Computed values

substrate-free 1L 2H-WS2 with one W adatom / r²SCAN+rVV10 (remark: the same atoms are lower as another defect; not checked against measurements) / binding energy of the free neutral atom to the sheet (positive if bound) 1.71 eV
in-layer Mo_int in 2H-MoS2 (free-standing monolayer, εxx = εyy = −2%) / DFT-HSE06 (remark: the same atoms are lower as another defect; not checked against measurements) / binding energy of the free neutral atom to the sheet (positive if bound) 0.10 eV